r2SCAN+rVV10 gives MnNiTeS in R3m a DOS(EF) of 0.41 per eV per atom.
r2SCAN meta-GGA gives RhTaTi2 in P4/mmm a DOS(EF) of 0.85 per eV per atom.
r2SCAN meta-GGA predicts that IrRhYGe2 in P4/nmm has a DOS(EF) of 0.52 per eV per atom.
r2SCAN meta-GGA predicts that CmPdCuSi2 in I-4m2 has a DOS(EF) of 0.33 per eV per atom.
r2SCAN meta-GGA predicts that Ru3Sc3As2P in P-62m has a DOS(EF) of 0.30 per eV per atom.
r2SCAN meta-GGA predicts that Ga2Ni3Mg in P6/mmm has a DOS(EF) of 0.30 per eV per atom.
r2SCAN meta-GGA predicts that ScNi3As2 in C2/m has a DOS(EF) of 0.52 per eV per atom.
r2SCAN meta-GGA predicts that Mo6SrSe8 in R-3 has a DOS(EF) of 0.57 per eV per atom.